Computed values

Sr2ScS3F in I4mm (at 3 GPa) was studied in revPBE, where its theoretical band gap equals 1.8 eV. Within PBEsol, α-cristobalite SiO2 in P41212 (+2.4% uniaxial strain along [100]) is found to have a total (electronic + ionic) dielectric constant of 4. In the lab, unstrained SiO2 (cristobalite, P41212) shows a static permittivity of 3.81 (ceramic, microwave frequency).